Computed values

compound, system, theory, remark, shortest distance from the molecule's C to the surface's Al [angstrom], q_Bader of the adsorbed molecule [e]
amorphous Al2O3 with 7.2 OH/nm², "1,3-dimethylimidazol-2-ylidene adsorbed, simulation cell cross-section 1.11 nm²", r²SCAN+rVV10, one patch of a glass that a learned potential made; the slab has a lower form, 2.09, 0.04